Simulation summary

crystal  case  method  remark  result
4H-SiC (P63mc) with O on 6.25% of the Si sites (3.0×10²¹ cm⁻³)  periodic array of neutral dopants, site beside 4 C (quasi-cubic), at the undoped r2SCAN lattice, site symmetry m, no spin-orbit coupling  TASK on r2SCAN geometries  not checked against measurements; the structure may be peculiar to so small a cell; another form is close in energy, and other methods may prefer it; the conduction band edge is ill-defined  energy of the lowest split conduction-band-edge level in the doped crystal relative to the undoped edge 0.029 eV; spectral weight carried by the lowest level arising from the conduction-band-edge splitting 24 %; doping-induced shift of the second-lowest level of the split conduction band edge 0.281 eV; Bloch spectral weight of the next-to-lowest level of the split CB edge 27 %; doping-induced shift of the third-lowest CBM sublevel 0.378 eV; spectral weight of level 3 (third-lowest in energy) of the split conduction band edge 10 %
BN in the cubic F-43m structure with 3.12% of the N atoms replaced by C (2.7×10²¹ cm⁻³)  periodic array of neutral dopants, at the undoped r2SCAN lattice, site symmetry -43m, no spin-orbit coupling  LAK on r2SCAN geometries  not checked against measurements; another form is close in energy, and other methods may prefer it  energy of the lowest split conduction-band-edge level in the doped crystal relative to the undoped edge 0.079 eV; spectral weight carried by the lowest level arising from the conduction-band-edge splitting 67 %; doping-induced shift of the second-lowest level of the split conduction band edge 0.185 eV; Bloch spectral weight of the next-to-lowest level of the split CB edge 33 %
BAs:C (F-43m, [C] = 1.1×10²¹ cm⁻³, 3.12% of the B sublattice)  periodic array of neutral dopants, at the undoped r2SCAN lattice, no spin-orbit coupling  r2SCAN  not checked against measurements  energy of the lowest split conduction-band-edge level in the doped crystal relative to the undoped edge -0.165 eV; spectral weight carried by the lowest level arising from the conduction-band-edge splitting 64 %; doping-induced shift of the second-lowest level of the split conduction band edge -0.018 eV; Bloch spectral weight of the next-to-lowest level of the split CB edge 28 %; doping-induced shift of the third-lowest CBM sublevel 0.683 eV; spectral weight of level 3 (third-lowest in energy) of the split conduction band edge 8 %
In2O3:Se (Ia-3, 6.25% of In sites, [Se] = 1.9×10²¹ cm⁻³)  periodic array of neutral dopants, site beside 6 O, at the undoped r2SCAN lattice, site symmetry 1, no spin-orbit coupling  TASK on r2SCAN geometries  not checked against measurements; another form is close in energy, and other methods may prefer it  energy of the lowest split conduction-band-edge level in the doped crystal relative to the undoped edge -2.269 eV; spectral weight carried by the lowest level arising from the conduction-band-edge splitting 13 %; doping-induced shift of the second-lowest level of the split conduction band edge 0.184 eV; Bloch spectral weight of the next-to-lowest level of the split CB edge 76 %
ZnTe:Ga (F-43m, [Ga] = 1.1×10²¹ cm⁻³, 6.25% of the Zn sublattice)  periodic array of neutral dopants, at the undoped r2SCAN+rVV10 lattice, no spin-orbit coupling  LAK on r2SCAN geometries  not checked against measurements; its carriers are neither clearly free nor bound; the conduction band edge is ill-defined  lowest majority-spin CBM sublevel shift (doped minus undoped) -0.785 eV; spectral weight of the lowest level arising from conduction-band-edge splitting in the majority-spin channel 34 %; ΔE on doping (2nd-lowest sublevel of the split CB edge, majority spin) 0.133 eV; percentage spectral weight of the second-lowest split CBM level, majority-spin channel 62 %
MgZnO2 (Pmc21) with Zr on 12.5% of the Zn sites (2.6×10²¹ cm⁻³)  ordered alloy, periodic array of neutral dopants, at the undoped r2SCAN lattice, no spin-orbit coupling  r2SCAN  not checked against measurements; the host is distorted throughout the cell; the conduction band edge is ill-defined  energy of the lowest split conduction-band-edge level in the doped crystal relative to the undoped edge -1.354 eV; spectral weight carried by the lowest level arising from the conduction-band-edge splitting 34 %; doping-induced shift of the second-lowest level of the split conduction band edge 1.294 eV; Bloch spectral weight of the next-to-lowest level of the split CB edge 45 %
heavily doped InSb (F-43m) with 1.56% substitution of Sb by S ([S] = 2.3×10²⁰ cm⁻³)  periodic array of neutral dopants, at the undoped r2SCAN+rVV10 lattice, no spin-orbit coupling  LAK on r2SCAN geometries  not checked against measurements  energy of the lowest split conduction-band-edge level in the doped crystal relative to the undoped edge -0.144 eV; spectral weight carried by the lowest level arising from the conduction-band-edge splitting 84 %; doping-induced shift of the second-lowest level of the split conduction band edge 0.405 eV; Bloch spectral weight of the next-to-lowest level of the split CB edge 12 %
Re-doped InGaZnO4 (R3m, 11.1% of Ga sites substituted, 1.4×10²¹ cm⁻³)  crystal with Ga and Zn in separate layers, periodic array of neutral dopants, at the undoped r2SCAN lattice, site symmetry m, no spin-orbit coupling  TASK on r2SCAN geometries  not checked against measurements; another form is close in energy, and other methods may prefer it  lowest majority-spin CBM sublevel shift (doped minus undoped) -1.444 eV; spectral weight of the lowest level arising from conduction-band-edge splitting in the majority-spin channel 12 %; ΔE on doping (2nd-lowest sublevel of the split CB edge, majority spin) 0.164 eV; percentage spectral weight of the second-lowest split CBM level, majority-spin channel 86 %
O-substituted GaAlAs2 (P-4m2, 6.25% of the As sublattice, dopant concentration 1.4×10²¹ cm⁻³)  ordered alloy, periodic array of neutral dopants, at the undoped r2SCAN lattice, site symmetry mm2, no spin-orbit coupling  LAK on r2SCAN geometries  not checked against measurements; another form is close in energy, and other methods may prefer it; the conduction band edge is ill-defined  lowest majority-spin CBM sublevel shift (doped minus undoped) -1.283 eV; spectral weight of the lowest level arising from conduction-band-edge splitting in the majority-spin channel 18 %; ΔE on doping (2nd-lowest sublevel of the split CB edge, majority spin) -0.340 eV; percentage spectral weight of the second-lowest split CBM level, majority-spin channel 21 %; doping shift of the third-lowest level of the split conduction-band edge in the majority-spin channel 0.352 eV; percentage spectral weight of the third-lowest split CBM level, majority-spin channel 26 %
2H-MoSe2 (P63/mmc) with 6.25% of the Se atoms replaced by O (2.0×10²¹ cm⁻³)  bulk layered crystal, periodic array of neutral dopants, at the undoped r2SCAN+rVV10 lattice, no spin-orbit coupling  TASK on r2SCAN+rVV10 geometries  not checked against measurements  energy of the lowest split conduction-band-edge level in the doped crystal relative to the undoped edge 0.057 eV; spectral weight carried by the lowest level arising from the conduction-band-edge splitting 68 %; doping-induced shift of the second-lowest level of the split conduction band edge 0.261 eV; Bloch spectral weight of the next-to-lowest level of the split CB edge 19 %